First-principles data

[r²SCAN+rVV10] Sb2Se (P-3m1): F_vib including zero-point energy at 50 K = 17 meV per atom, F_vib including zero-point energy at 100 K = 10 meV per atom, F_vib including zero-point energy at 200 K = -20 meV per atom, F_vib including zero-point energy at 298 K = -62 meV per atom, F_vib including zero-point energy at 600 K = -235 meV per atom, F_vib including zero-point energy at 1000 K = -525 meV per atom
[DFT-r2SCAN] Cu3PSe2S2 (Pmn21): F_vib including zero-point energy at 50 K = 35 meV per atom, F_vib including zero-point energy at 100 K = 32 meV per atom, F_vib including zero-point energy at 200 K = 13 meV per atom, F_vib including zero-point energy at 298 K = -16 meV per atom, F_vib including zero-point energy at 600 K = -146 meV per atom, F_vib including zero-point energy at 1000 K = -377 meV per atom
[r²SCAN+rVV10] Cl9 Cs3 Lu2 (R3̄c, #167): F_vib including zero-point energy at 50 K = 22 meV per atom, F_vib including zero-point energy at 100 K = 15 meV per atom, F_vib including zero-point energy at 200 K = -13 meV per atom, F_vib including zero-point energy at 298 K = -52 meV per atom, F_vib including zero-point energy at 600 K = -217 meV per atom, F_vib including zero-point energy at 1000 K = -494 meV per atom
[r²SCAN+rVV10] As2 Au3 Na2 Rb1 (R3̄m, #166): F_vib including zero-point energy at 50 K = 18 meV per atom, F_vib including zero-point energy at 100 K = 10 meV per atom, F_vib including zero-point energy at 200 K = -20 meV per atom, F_vib including zero-point energy at 298 K = -62 meV per atom, F_vib including zero-point energy at 600 K = -236 meV per atom, F_vib including zero-point energy at 1000 K = -525 meV per atom